Calculated properties

[r2SCAN+rVV10] unsupported 8-cation-layer Hf₀.₅Zr₀.₅O₂ (-111) slab cleaved from the monoclinic P21/c phase, layered Hf/Zr ordering, 4 adsorbed H₂O per face, 44 Å² surface cell (remark: not checked against measurements; some molecules are loosely bound and turn easily; sensitive to the arrangement of H): absolute electrostatic potential energy difference between the vacuum regions on either side of the slab = 0.05 eV, IP − IP_bare (each from the bulk valence band edge and averaged over both faces) = -1.67 eV
[r2SCAN on r2SCAN+rVV10 geometries] unsupported 6-cation-layer HfO₂ (010) slab cleaved from the monoclinic P21/c phase, H₂O coverage of 1 per 26 Å² on each side (remark: not checked against measurements; sensitive to the arrangement of H): absolute electrostatic potential energy difference between the vacuum regions on either side of the slab = 0.30 eV
[LDA on r2SCAN+rVV10 geometries] free-standing α-Al₂O₃(01-12) slab (corundum, R-3c) with 8 cation layers, 1 adsorbed NH₃ per face per 24 Å² surface unit cell, indices based on a 4.8 × 4.8 × 13.0 Å unit cell (remark: not checked against measurements; sensitive to the arrangement of H): absolute electrostatic potential energy difference between the vacuum regions on either side of the slab = 0.01 eV
[PBEsol on r2SCAN+rVV10 geometries] isolated GaN(11-20) slab of 10 cation planes built from the P6_3mc wurtzite phase, H₂O coverage of 3 per 29 Å² on each side (remark: not checked against measurements; some molecules are loosely bound and turn easily; sensitive to the arrangement of H): absolute electrostatic potential energy difference between the vacuum regions on either side of the slab = 0.12 eV
[HSE06 on r2SCAN+rVV10 geometries] unsupported 6-cation-layer ZrO₂ (001) slab cleaved from the monoclinic P21/c phase, HCl coverage of 2 per 27 Å² on each side (remark: not checked against measurements; sensitive to the arrangement of H): absolute electrostatic potential energy difference between the vacuum regions on either side of the slab = 0.01 eV, IP − IP_bare (each from the bulk valence band edge and averaged over both faces) = 1.41 eV
[LDA on r2SCAN+rVV10 geometries] free-standing α-Ga₂O₃(01-12) slab (corundum, R-3c) with 8 cation layers, 3 adsorbed H₂O per face per 27 Å² surface unit cell, indices based on a 5.0 × 5.0 × 13.4 Å unit cell (remark: not checked against measurements; some molecules are loosely bound and turn easily; sensitive to the arrangement of H): absolute electrostatic potential energy difference between the vacuum regions on either side of the slab = 0.01 eV
[PBEsol on r2SCAN+rVV10 geometries] freestanding (101)-oriented rutile SnO₂ (P42/mnm) film 6 cation layers thick, NH₃ coverage of 1 per 27 Å² on each side (remark: not checked against measurements; sensitive to the arrangement of H): absolute electrostatic potential energy difference between the vacuum regions on either side of the slab = 0.00 eV
[LDA on r2SCAN+rVV10 geometries] 6-cation-layer unsupported (112) slab of anatase TiO₂ (space group I41/amd), H₂O coverage of 1 per 29 Å² on each side (remark: not checked against measurements; sensitive to the arrangement of H): absolute electrostatic potential energy difference between the vacuum regions on either side of the slab = 0.00 eV